The reaction O-AlMe(OiPr)* + OH → O-Al(OH)(OiPr)* + Me (ligand's substitution by a radical; following O-H* + AlMe2(OiPr) → O-AlMe(OiPr)* + CH4; the grafted Al is bonded to one O and one OH of the surface) on hydroxylated (101) surface of α-cristobalite SiO2, 4.9 OH nm⁻², all single silanols (1.63 nm² cell) was studied in r²SCAN+rVV10 (remark: the saddle may be that of another motion), where its net Bader charge of the reacting Al atom at the saddle point equals 2.56 e, its net Bader charge of the reacting C atom at the saddle point equals -0.22 e and its net Bader charge of the reacting O atom at the saddle point equals -1.38 e.

Within r²SCAN+rVV10, the reaction O-H* + Al(OMe)3 → O-Al(OMe)2* + MeOH (first ligand exchange) on hydroxylated α-Al2O3(0001) surface with 15.3 nm⁻² of bridging OH (1.37 nm² cell) (remark: charges from the smooth valence density) is found to have a q_Bader(reacting Al) at the TS of 2.48 e.